Simulation summary

scalar-relativistic r2SCAN predicts that an isolated Re⁰–Pt⁰ atom pair (for the lowest-energy unrestricted determinant found) has a 2M_S at R = 1 Å of 5, a 2M_S at R = 1.1 Å of 5, a 2M_S at R = 1.2 Å of 3, a 2M_S at R = 1.3 Å of 3, a 2M_S at R = 1.4 Å of 1 and a 2M_S at R = 1.5 Å of 1. r2SCAN+rVV10 on rescaled r2SCAN geometries predicts that an O interstitial defect in titanium monoaluminide (No. 123) (most favorable position, O surrounded by 1 Al and 4 Ti atoms, with respect to O in gaseous O2) (remark: not checked against measurements; run without spin, though r2SCAN would give the crystal moments) has a solution energy E_sol excluding zero-point energy of -3.78 eV and a solution energy with zero-point vibrational energy (ZPVE) evaluated at the r2SCAN level of -3.74 eV.